Compound  Space group  Theory  Formation energy from the elements [eV/atom]
orthorhombic WCuAl  Imma, No. 74  r2SCAN  -0.13